Calculated properties

We ran r2SCAN-D4//ωB97X-D3(BJ) on the gas-phase ion-pair formation e⁻ + CuF(dmap) → Cu(dmap)⁺ + F⁻ + e⁻ (dmap: 1-dimethylamino-2-propoxo) (remark: not checked against measurements) and found that its thermochemical threshold energy at 0 K is 8.25 eV.
When the reaction Ir(CO)(PF3)(g) + e⁻ → Ir(CO)⁺(g) + PF3(g) + 2e⁻ is calculated with PBE0-D3(BJ)//ωB97X-D3(BJ) (remark: not checked against measurements), the thermochemical threshold energy at 0 K is 10.48 eV.
We ran CCSD(T)//ωB97X-D3(BJ) on the loss of O⁻ from SbO(OH) on gas-phase electron attachment to leave neutral Sb(OH) (remark: not checked against measurements) and found that its thermochemical threshold energy at 0 K is 3.48 eV.
We ran PBE0-D3(BJ)//ωB97X-D3(BJ) on the gas-phase dissociative electron attachment e⁻ + Mo(Me-amd)2 → Mo(Me-amd)⁻ + Me-amd (Me-amd: N,N'-dimethylacetamidinato) (remark: not checked against measurements; a ground state's spin is unsure) and found that its thermochemical threshold energy at 0 K is 4.27 eV.
We ran PBE0-D3(BJ)//ωB97X-D3(BJ) on the gas-phase dissociative electron attachment e⁻ + Mo(NtBu)2(NMe2)2 → Mo(NtBu)(NMe2)2⁻ + NtBu (remark: not checked against measurements) and found that its thermochemical threshold energy at 0 K is 4.27 eV.
When the gas-phase dissociative ionization e⁻ + ZrCl2(NEt2) → ZrCl(NEt2) + Cl⁺ + 2 e⁻ is calculated with B2GP-PLYP-D3(BJ)//ωB97X-D3(BJ) (remark: not checked against measurements; a ground state's spin is unsure), the thermochemical threshold energy at 0 K is 18.35 eV.
We ran PBE0-D3(BJ)//ωB97X-D3(BJ) on the gas-phase dissociative electron attachment e⁻ + TiCp(OMe)3 → Ti(OMe)3 + Cp⁻ (remark: not checked against measurements) and found that its thermochemical threshold energy at 0 K is 1.16 eV.
We ran PBE0-D3(BJ)//ωB97X-D3(BJ) on the gas-phase ion-pair formation e⁻ + Y(vinyl)Cl2 → Y(vinyl)Cl⁺ + Cl⁻ + e⁻ (remark: not checked against measurements) and found that its thermochemical threshold energy at 0 K is 7.72 eV.
When the gas-phase dissociative electron attachment e⁻ + pyrrolidine → C4H8N⁻ (SMILES [CH]1CCCN1) + H is calculated with r2SCAN-D4//ωB97X-D3(BJ) (remark: not checked against measurements), the thermochemical threshold energy at 0 K is 4.05 eV.
When the gas-phase ion-pair formation e⁻ + EtPO3H2 → CH3CH2PO2OH⁺ (rearranged) + H⁻ + e⁻ (parent molecule: ethylphosphonic acid) is calculated with CCSD(T)//ωB97X-D3(BJ) (remark: not checked against measurements), the thermochemical threshold energy at 0 K is 11.54 eV.
When the O-loss channel forming IrH⁻ in DEA to gaseous Ir(O)H is calculated with B2GP-PLYP-D3(BJ)//ωB97X-D3(BJ) (remark: not checked against measurements; spin-contaminated), the thermochemical threshold energy at 0 K is 3.67 eV.
We ran ωB97M-V//ωB97X-D3(BJ) on the gas-phase dissociative ionization e⁻ + Ni(OMe) → Ni⁺ + OCH3 + 2 e⁻ (remark: not checked against measurements; the double hybrid and the other functionals disagree) and found that its thermochemical threshold energy at 0 K is 10.28 eV.